[r2SCAN] Be8RhTa3 [P3m1, No. 156]: CIELAB lightness L* = 79, color coordinate a* = 0.00, CIELAB b* (+ yellow, − blue) = 2, metric chroma C*_ab = 2